Calculated properties

At the PBEsol ΔSCF on r2SCAN+rVV10 geometries level, a C atom (bonded to H and 2 C, and to Ru of the surface; one of 2 alike) of intact adsorbed (2,4-dimethylpentadienyl)(ethylcyclopentadienyl)ruthenium on bare (110) face of RuAl (areal coverage of 1.00 per square nanometer) (remark: not checked against measurements; partly dissociated, with a bond stretched by over 18%) shows a core-level C 1s binding-energy shift (relative to C bonded to H, 2 C and Ru in gaseous Ru(EtCp)(dmpd), 1.42, 1.43 and 2.20 Å from its heavy neighbours, after adding the adsorbate-free surface's work function) of -0.84 eV.
According to r²SCAN, an In atom (bonded to 5 O; to 6 O without the defect; 3.91 Å from the defect) at interstitial H (charge -1; as a hydroxyl; nearest metals In at 2.6 Å, In at 2.7 Å, In at 2.8 Å, In at 2.9 Å and In at 2.9 Å) in In<sub>2</sub>O<sub>3</sub> in the amorphous state (remark: such values missed their lab check, which had only other elements; a learned potential made the glass; it may ionize in a larger cell; metals trap two of the electrons, and in HSE06 such forms are almost never as stable as charge +1; includes a lasting rearrangement of the glass) has a ¹¹⁵In C_Q of 146 MHz and a η (EFG) of 0.23.
At the HSE06 ΔSCF on r2SCAN geometries level, an O atom (neighbours Zn at 1.93 Å (which has 4 O), Zn at 1.97 Å (3 O), In at 2.01 Å (4 O); 2.52 Å from the defect) at an O vacancy holding one H (charge -1; as H on metal; the missing O was bonded to 2 In, 1 Ga and 1 Zn; nearest metals Zn at 1.8 Å, In at 1.8 Å, Ga at 1.9 Å, In at 2.7 Å and Ga at 3.3 Å) in amorphous InGaZnO<sub>4</sub> cooled from the melt at 270 K/ps (remark: not checked against measurements; a learned potential made the glass; it may ionize in a larger cell; metals trap two of the electrons, and in HSE06 such forms are almost never as stable as charge +1; includes a lasting rearrangement of the glass; without the cell's charged background, about 0.2 eV higher per unit of positive charge) shows an O 1s binding energy relative to the average for oxygen in the defect-free film of -0.49 eV.
According to HSE06-D3//r2SCAN+rVV10, AlCl₃ adsorbed on the clean In₀.₅Ga₀.₅As(110) surface (molecular adsorbate, areal density 0.69 nm⁻²) (remark: the same calculation in r2SCAN+rVV10 missed its lab check; the alloy is an ordered stand-in; counts from the monomer, though the vapour can be largely dimers) has an E<sub>ads</sub> (negative for stable adsorption) of -2.45 eV.
According to optB88-vdW//rev-vdW-DF2, the reaction cyclo[CH2CH2CHCHCH]* → CpH* + H* on Ru/Si-terminated CsCl-type RuSi(110) (remark: the same calculation in rev-vdW-DF2 missed its lab check) has an activation energy (E<sub>a</sub>) relative to the adsorbed reactant state of 0.67 eV.
According to r2SCAN+rVV10//rev-vdW-DF2, CH<sub>3</sub>F* → CH<sub>3</sub>* + F* on the Si-terminated tetragonal WSi<sub>2</sub>(112) surface (remark: not checked against measurements) has a reaction energy at infinite separation of the adsorbed species of -3.43 eV.
At the RPBE//rev-vdW-DF2 level, CCHCH(O)CHCHC adsorbed on the Ru(10-15) surface (remark: the same calculation in rev-vdW-DF2 missed its lab check) shows an energy of formation from CH<sub>4</sub>(g), H<sub>2</sub>O(g) and H<sub>2</sub>(g) of 8.28 eV.
At the r2SCAN+rVV10 level, wurtzite AlN with Mg on 25% of the cation sites and Ta on 12.5% of the cation sites ((0001) film at +1% biaxial strain, one quasi-random Al30Mg12Ta6N48 cell) (remark: not checked against measurements) shows a low-frequency dielectric constant for E ⊥ c, clamped cell of 9.01 and a static dielectric constant parallel to c at constant strain, ε<sub>∥</sub>^S of 11.67.